DFT results

* ordered Ta1.5Nb1.5Pt (R-3, No. 148), superlattice period 2 + 2: PBEsol density of states within about 0.4 eV of the Fermi energy 1.031 states/eV per atom
* SrCaPt4Sb4 (P4mm), 1 + 1 superlattice: PBEsol density of states within about 0.4 eV of the Fermi energy 0.469 states/eV per atom
* Ba1 Ge2 Pt1 Sn1 (I4mm, No. 107): r2SCAN density of states within about 0.4 eV of the Fermi energy 0.353 states/eV per atom
* Cu1 Ga2 Hf1 Ni3 Ti1 (P3m1, No. 156), superlattice period 1 + 1: PBEsol density of states within about 0.4 eV of the Fermi energy 0.572 states/eV per atom
* Cr3 Sn2 V3 (R32, No. 155), superlattice period 1 + 1: r2SCAN+rVV10 density of states within about 0.4 eV of the Fermi energy 0.657 states/eV per atom
* Cr1 Mn1 Ti4 (Cmme, No. 67), superlattice period 2 + 2: r2SCAN+SOC density of states within about 0.4 eV of the Fermi energy 1.064 states/eV per atom, maximum local spin moment 2.529 μ_B, magnitude of the largest atomic orbital magnetic moment 0.014 μ_B
* W2B (I4/mcm): r2SCAN density of states within about 0.4 eV of the Fermi energy 0.503 states/eV per atom
* Ir4 V1 W1 (P2/m, No. 10), superlattice period 1 + 1: r2SCAN+D3(BJ) density of states within about 0.4 eV of the Fermi energy 0.864 states/eV per atom
* Ag2 Cu1 Mg1 Sc4 (Amm2, No. 38), superlattice period 1 + 1: MS2 density of states within about 0.4 eV of the Fermi energy 0.815 states/eV per atom
* CsRbCd2Sb2 (P4mm): EV93 density of states within about 0.4 eV of the Fermi energy 0.120 states/eV per atom
* ordered ZrIn0.5Ga0.5 (Cmmm, No. 65): r2SCAN density of states within about 0.4 eV of the Fermi energy 0.602 states/eV per atom
* MnPd2Pt2Ni3 (I4mm), 1 + 1 superlattice: vdW-DF2 density of states within about 0.4 eV of the Fermi energy 1.347 states/eV per atom, near-E_F spin polarization -9.69 %, maximum local spin moment 3.368 μ_B
* CdTi2C (R-3m): WC density of states within about 0.4 eV of the Fermi energy 0.550 states/eV per atom
* Co2 Ni2 Sn1 U1 (Imm2, No. 44), superlattice period 1 + 1: r2SCAN density of states within about 0.4 eV of the Fermi energy 1.391 states/eV per atom
* D022 niobium trialuminide: MS-PBEl density of states within about 0.4 eV of the Fermi energy 0.172 states/eV per atom
* N2 Ni1 Sn1 (I-42d, No. 122): LAK (remark: doubtful: a missing or small moment may come from starting with too little spin, or none) density of states within about 0.4 eV of the Fermi energy 0.770 states/eV per atom